We ran PBEsol on AuCoNi2Sn4 in P2/m and found that its mean Ni–neighbor distance (8 nearest neighbors) is 2.626 angstrom and its mean Co–neighbor distance (8 nearest neighbors) is 2.550 angstrom.